Simulation summary

1. Ag5In (P-62m, hexagonal), Pb dopant on an In site (Pb_In), 1 in 6: vdW-DF2 (remark: doubtful: it includes the strain energy of another functional's geometry) substitution energy 0.33 eV
2. ordered Mg0.5Hg0.5Te0.75Se0.25 (Pm, monoclinic): WC hole mass (harmonic mean over directions) 0.398 m_e, energy of mixing from MgHgTe2 and MgHgSe2 in the Pmn21 structure -9.555 meV/atom
3. SiAs, neutral Si monovacancy (V_Si) (site 2 of 3) in a sheet, 36-atom cell, As-rich: DFT-HSE06 (remark: doubtful: it includes the strain energy of another functional's geometry) defect formation energy 2.14 eV
4. ScHfCu (I4mm, tetragonal): DFT-PBEsol volume 18.4 Å³ per atom
5. MgMoN2 (P6_3/mmc, hexagonal): DFT-HSE06 calculated widest gap near the Fermi level 1.234 eV, calculated gap between filled and empty levels 1.234 eV
6. BeP2(001) surface (P4_12_12, tetragonal), 17.0 Å film: DFT-PBEsol surface energy 0.87 J/m²
7. MoRu(100) surface (C2, monoclinic), 7.0 Å film: DFT-r2SCAN mean distance to the nearest neighbour 2.514 Å, distance between the film's outermost nuclei 5.642 Å, shortest distance between two atoms 2.486 Å
8. GdPt2Si2(100) surface (P4/nmm, tetragonal), 4.2 Å film: DFT-r2SCAN work function 4.31 eV
9. Cd3SeTe2 (P-4m2, tetragonal), Sb dopant on a Te site (Sb_Te) (site 2 of 3), 1 in 8: DFT-r2SCAN lattice constant a 4.492 Å, lattice constant c 19.59 Å, mean distance from the doped site to its 4 nearest neighbours 2.787 Å, change in volume per atom -0.235 %
10. ordered HgS0.25Te0.75 (P-4m2, tetragonal), Zn dopant on a Hg site (Zn_Hg) (next to 4 Te), 1 in 16: PET-OMat-S (machine-learned potential) substitution energy -0.60 eV
11. β-As2Te3 (R-3m), sheet, 2 layers: HISS+SOC electron affinity 4.33 eV
12. MnNi3Ga2 (P-3m1, trigonal): PET-OMat-S (machine-learned potential) elastic constant C44 36.45 GPa, Poisson's ratio (Hill average) 0.387, longitudinal speed of sound in a polycrystal 4.868 km/s, transverse speed of sound in a polycrystal 2.091 km/s, elastic Debye temperature 305.1 K
13. Ni8Sb (I4/mmm), (001) surface, 3.6 Å film: MVS density of states within about 0.2 eV of the Fermi level 1.639 states/eV per atom, spin polarisation near the Fermi level -89.51 %, largest spin moment on one atom 0.679 μB
14. TiGeO4(100) surface (I-4m2, tetragonal), 5.6 Å film: DFT (LDA) ionization potential 6.96 eV
15. In2Ga2N3As(11-20) surface (R3m, rhombohedral), 5.3 Å film: DFT-PBEsol electron affinity 4.69 eV
16. TaSe4(110) surface (P4/mcc, tetragonal), 16.7 Å film: DFT-r2SCAN density of states within about 0.2 eV of the Fermi level 0.260 states/eV per atom
17. Nb2MoCu (P4/mmm, tetragonal), neutral Mo on the Nb site (Mo_Nb), 32-atom cell, from the pure elements: r2SCAN+D3(BJ)-ATM defect formation energy 0.45 eV
18. Ta2Mo9(100) surface (P-1, triclinic), 15.5 Å film: DFT (LDA) density of states within about 0.2 eV of the Fermi level 0.777 states/eV per atom
19. MgHg2Te3 (Imm2, orthorhombic): HLE16 hole mass (harmonic mean over directions) 0.234 m_e
20. URhIn (P-62m), (10-10) surface, 12.3 Å film: DFT-HSE06 (remark: doubtful: it includes the strain energy of another functional's geometry) surface energy 1.24 J/m²
21. CaPd4In2Sn (R-3m, rhombohedral): PET-OMat-S (machine-learned potential) energy of formation -0.58 eV per atom
22. Y2CdGe2 (P4/mbm, tetragonal), Hg dopant on a Cd site (Hg_Cd), 1 in 6: DFT-r2SCAN density of states within about 0.4 eV of the Fermi level 0.278 states/eV per atom
23. Ga3Al2As2Sb3 (I-4m2): DFT-HSE06 volume 26.5 Å³ per atom
24. orthorhombic CaZrO3(001) surface, 11.1 Å film: MACE-MPA-0 (machine-learned potential) surface energy 1.03 J/m²